Computed values

| Formula | Space group | Method | Result |
|---|---|---|---|
| orthorhombic Al2 Ca1 S2 Se2 | Cccm | r2SCAN meta-GGA | magnitude of e²qQ/h at the S site 7.23 MHz; S NQR frequency ν_NQR (highest line) 4.06 MHz |
| tetragonal Ca1 Ga4 Pt3 | P4/mmm | r2SCAN meta-GGA | magnitude of e²qQ/h at the Ga site 4.66 MHz; Ga NQR frequency ν_NQR (highest line) 2.34 MHz |
| orthorhombic Ca1 Rh1 Sr2 | Cmcm | r²SCAN+rVV10 | magnitude of e²qQ/h at the Ca site 2.19 MHz; Ca NQR frequency ν_NQR (highest line) 0.462 MHz; Vzz(Rh) -1.53 ×10²¹ V/m²; EFG asymmetry parameter η at the Rh site 0.26 |
| triclinic Cu1 F12 V2 | P1̄ | r²SCAN+U+rVV10 | magnitude of e²qQ/h at the V site 4.27 MHz; V NQR frequency ν_NQR (highest line) 0.905 MHz |
| InVO2(SeO3)2 | Pm | r2SCAN meta-GGA | magnitude of e²qQ/h at the V site 8.43 MHz; V NQR frequency ν_NQR (highest line) 1.71 MHz |
| tetragonal As3 Ca1 La2 Rh4 | P4̄m2 | r2SCAN meta-GGA | magnitude of e²qQ/h at the La site 30.9 MHz; La NQR frequency ν_NQR (highest line) 6.25 MHz |
| monoclinic Mn1 S4 V1 | C2/m | r²SCAN+rVV10 | magnitude of e²qQ/h at the V site 5.11 MHz; V NQR frequency ν_NQR (highest line) 1.09 MHz |
| orthorhombic Ca1 Pd2 Sn1 | Pmmn | r2SCAN meta-GGA | magnitude of e²qQ/h at the Pd site 134 MHz; Pd NQR frequency ν_NQR (highest line) 40.0 MHz; Vzz(Sn) 11.8 ×10²¹ V/m²; EFG asymmetry parameter η at the Sn site 0.53 |
| trigonal Cl6 K1 Mg1 Pb1 | P3̄1c | r²SCAN+rVV10 | magnitude of e²qQ/h at the Cl site 19.8 MHz; Cl NQR frequency ν_NQR (highest line) 10.8 MHz |
| triclinic Hf1 Mn1 O6 V2 | P1 | r²SCAN+U | magnitude of e²qQ/h at the Hf site 1557 MHz; Hf NQR frequency ν_NQR (highest line) 333 MHz |
| orthorhombic Cu1 Sc1 Zr1 | Fmmm | r2SCAN meta-GGA | magnitude of e²qQ/h at the Zr site 54.0 MHz; Zr NQR frequency ν_NQR (highest line) 16.2 MHz; Vzz(Cu) 7.60 ×10²¹ V/m²; EFG asymmetry parameter η at the Cu site 0.69; magnitude of e²qQ/h at the Cu site 40.4 MHz; Cu NQR frequency ν_NQR (highest line) 21.8 MHz |
| hexagonal Co3 Sc2 Sn1 | P6₃/mmc | r2SCAN meta-GGA | magnitude of e²qQ/h at the Co site 6.54 MHz; Co NQR frequency ν_NQR (highest line) 1.34 MHz |
| astrakhanite (Na₂Mg(SO₄)₂·4H₂O) | - | r2SCAN meta-GGA | magnitude of e²qQ/h at the Mg site 3.14 MHz; Mg NQR frequency ν_NQR (highest line) 0.929 MHz; Vzz(S) -1.00 ×10²¹ V/m²; EFG asymmetry parameter η at the S site 0.48; magnitude of e²qQ/h at the S site 1.67 MHz; S NQR frequency ν_NQR (highest line) 0.867 MHz |
| triclinic C₁₂H₃₂Cl₂MgN₄O₆ | P1̄ | r²SCAN+rVV10 | magnitude of e²qQ/h at the Cl site 4.74 MHz; Cl NQR frequency ν_NQR (highest line) 2.50 MHz |
| Sr6Ga5N | R-3c | r2SCAN meta-GGA | magnitude of e²qQ/h at the N site 0.278 MHz; N NQR frequency ν_NQR (highest line) 0.209 MHz |
| rhombohedral Ga2 Mg1 Sr4 | R3̄m | r2SCAN meta-GGA | magnitude of e²qQ/h at the Ga site 3.26 MHz; Ga NQR frequency ν_NQR (highest line) 1.63 MHz |
| orthorhombic F11 Ga1 Nb2 | Ibam | r2SCAN meta-GGA | magnitude of e²qQ/h at the Nb site 135 MHz; Nb NQR frequency ν_NQR (highest line) 21.5 MHz |
| tetragonal Al6 Hf1 Mo1 | P4/mmm | r2SCAN meta-GGA | magnitude of e²qQ/h at the Mo site 7.78 MHz; Mo NQR frequency ν_NQR (highest line) 2.33 MHz |
| orthorhombic Cl5 Rb2 V1 | Fmm2 | r²SCAN+U+rVV10 | magnitude of e²qQ/h at the V site 14.1 MHz; V NQR frequency ν_NQR (highest line) 2.89 MHz |
| rhombohedral Bi1 Ga1 I6 Tl2 | R3 | r²SCAN+rVV10 | magnitude of e²qQ/h at the Ga site 1.56 MHz; Ga NQR frequency ν_NQR (highest line) 0.778 MHz |
| MgMn5Cr(PO4)6 | P1 | r²SCAN+U | magnitude of e²qQ/h at the Cr site 7.84 MHz; Cr NQR frequency ν_NQR (highest line) 4.39 MHz |
| trigonal Br6 Cs1 Na1 Ti1 | P312 | r²SCAN+rVV10 | magnitude of e²qQ/h at the Na site 0.614 MHz; Na NQR frequency ν_NQR (highest line) 0.307 MHz; Vzz(Ti) -0.30 ×10²¹ V/m²; EFG asymmetry parameter η at the Ti site 0.00; magnitude of e²qQ/h at the Ti site 1.76 MHz; Ti NQR frequency ν_NQR (highest line) 0.378 MHz |
| hexagonal Al1 Sc1 Ti1 | P6₃/mmc | r2SCAN meta-GGA | magnitude of e²qQ/h at the Ti site 18.6 MHz; Ti NQR frequency ν_NQR (highest line) 3.99 MHz; Vzz(Al) 0.91 ×10²¹ V/m²; EFG asymmetry parameter η at the Al site 0.00; magnitude of e²qQ/h at the Al site 3.23 MHz; Al NQR frequency ν_NQR (highest line) 0.970 MHz |
| Mg2MnHfO6 | R3 | r²SCAN+U | magnitude of e²qQ/h at the Hf site 438 MHz; Hf NQR frequency ν_NQR (highest line) 93.9 MHz |
| orthorhombic I1 Se1 Y1 | Pmmn | r²SCAN+rVV10 | magnitude of e²qQ/h at the I site 223 MHz; I NQR frequency ν_NQR (highest line) 66.6 MHz |
| tetragonal C1 Co4 Mn2 Sn2 | I4/mmm | r2SCAN meta-GGA | magnitude of e²qQ/h at the Co site 28.9 MHz; Co NQR frequency ν_NQR (highest line) 5.72 MHz; Vzz(Sn) 5.24 ×10²¹ V/m²; EFG asymmetry parameter η at the Sn site 0.00; Vzz(C) -0.28 ×10²¹ V/m²; EFG asymmetry parameter η at the C site 0.00 |
| MgMoNi14 | P4/mmm | r2SCAN meta-GGA | magnitude of e²qQ/h at the Mo site 0.228 MHz; Mo NQR frequency ν_NQR (highest line) 0.068 MHz |
| CsScVF6 | Imma | r²SCAN+U | magnitude of e²qQ/h at the Sc site 14.0 MHz; Sc NQR frequency ν_NQR (highest line) 2.96 MHz; Vzz(V) -2.32 ×10²¹ V/m²; EFG asymmetry parameter η at the V site 0.39; magnitude of e²qQ/h at the V site 2.92 MHz; V NQR frequency ν_NQR (highest line) 0.616 MHz |
| Sr2Ni2Cu | R-3m | r²SCAN+rVV10 | magnitude of e²qQ/h at the Ni site 18.1 MHz; Ni NQR frequency ν_NQR (highest line) 9.05 MHz; Vzz(Cu) 4.27 ×10²¹ V/m²; EFG asymmetry parameter η at the Cu site 0.00; magnitude of e²qQ/h at the Cu site 22.7 MHz; Cu NQR frequency ν_NQR (highest line) 11.4 MHz |
| Sc3PtAl3Sn2 | P-62m | r2SCAN meta-GGA | magnitude of e²qQ/h at the Al site 6.43 MHz; Al NQR frequency ν_NQR (highest line) 1.93 MHz; Vzz(Sn) -12.0 ×10²¹ V/m²; EFG asymmetry parameter η at the Sn site 0.00 |
| monoclinic F2 Li1 O2 V1 | P2₁/c | r2SCAN meta-GGA | magnitude of e²qQ/h at the V site 5.20 MHz; V NQR frequency ν_NQR (highest line) 1.09 MHz |
| monoclinic B1 Cu1 Se2 | C2/m | r2SCAN meta-GGA | magnitude of e²qQ/h at the B site 2.12 MHz; B NQR frequency ν_NQR (highest line) 1.06 MHz |